First-principles data

Ni2PdCo3 (P3m1)
functional: HSE06 hybrid DFT
net magnetization: 1.33 μ_B/atom

Ir2NiO6 (P42/mnm)
functional: r2SCAN meta-GGA
net magnetization: 0.18 μ_B/atom

MoVS2Se2 (Cm)
functional: TM
net magnetization: 0.14 μ_B/atom

Co3NiSiGe (Pmn21)
functional: SOGGA
net magnetization: 0.26 μ_B/atom

CoAg3Cu2 (C2/m), (100) surface, 4.1 Å film
functional: DFT (PBEsol)
net magnetization: 0.30 μ_B/atom

NiAgF2 (R-3m), (11-20) surface, 4.4 Å film
functional: HSE06 hybrid DFT
net magnetization: 0.44 μ_B/atom

HgZn2Co3Zr3 (Amm2)
functional: DFT (PBEsol)
net magnetization: 0.03 μ_B/atom

inverse Heusler CoFe2Ge, (110) slab, t_film = 4.0 Å
functional: DFT (PBEsol)
net magnetization: 1.53 μ_B/atom

Fe2RuBa3O9 (P-3m1)
functional: r2SCAN+rVV10
net magnetization: 0.79 μ_B/atom

VGeO4 (I41md)
functional: TM
net magnetization: 0.17 μ_B/atom

SnV2HfS8 (Pm)
functional: DFT-LDA
net magnetization: 0.13 μ_B/atom

MnBaAs2O8 (C2/m)
functional: HISS
remark: not the ground state
net magnetization: 0.25 μ_B/atom

Al2PdFe2B2 (Cmmm), (100) slab, t_film = 7.2 Å
functional: r2SCAN meta-GGA
net magnetization: 0.53 μ_B/atom

ZnCoIr2 (P4mm)
functional: DFT (PBEsol)
net magnetization: 0.25 μ_B/atom

NiVBaP2 (I-4m2)
functional: HSE06 hybrid DFT
net magnetization: 0.20 μ_B/atom

AlPtCoMn (F-43m), (110) slab, t_film = 8.4 Å
functional: LDA (VWN)
net magnetization: 1.17 μ_B/atom

NiCo3 (Pm-3m), (111) slab, t_film = 8.0 Å
functional: rev-vdW-DF2
net magnetization: 1.39 μ_B/atom

Al2Co3W (P4/mmm), (110) slab, t_film = 3.9 Å
functional: DFT (PBEsol)
net magnetization: 0.23 μ_B/atom

PtNiO3 (R-3), (11-20) slab, t_film = 5.1 Å
functional: HISS
remark: not the ground state
net magnetization: 0.40 μ_B/atom

MnMgBr6 (P-1)
functional: DFT (PBEsol)
remark: doubtful: it relaxed to a cell whose proportions differ from the given one's by over 8%
net magnetization: 0.38 μ_B/atom

Co (P6/mmm), (10-11) surface, 9.8 Å film
functional: TM
net magnetization: 1.75 μ_B/atom

SrVCoP2 (I-4m2), (100) surface, 3.8 Å film
functional: PBEsol+SOC
net magnetization: 0.43 μ_B/atom

Cu2ErSi2 (I4/mmm)
functional: PBEsol+SOC
net magnetization: 0.48 μ_B/atom

VZr3S8 (R-3m)
functional: rVV10
net magnetization: 0.08 μ_B/atom